SiI₂(CH₃)₂ on the (111) surface of copper by rev-vdW-DF2 -> shortest bond from adsorbate I to surface Cu 2.90 Å, longest C-Si bond length within the adsorbate 1.87 Å, longest Si-I bond length within the adsorbate 2.51 Å